Simulation summary

Compound & Space group & Functional & Remark & Energy relative to the Cmcm phase [meV atom⁻¹] \\
\hline
cubic germanium(II) sulfide & No. 225 & MACE-MPA-0 (machine-learned potential) & doubtful: it includes the strain energy of another functional's geometry & 9.57 \\
SrZrO3 & Imma & MACE-MPA-0 (machine-learned potential) & - & -3.04 \\
indium monoiodide & No. 225 & DFT-r2SCAN & - & 35.75 \\
thallous iodide & No. 194 & rSCAN & doubtful: it includes the strain energy of another functional's geometry & 61.10 \\
silver(I) sulfide & No. 225 & DFT-PBEsol & - & 58.52 \\
scheelite-type BaWO4 & I41/a & DFT-PBE & doubtful: it includes the strain energy of another functional's geometry & -130.6 \\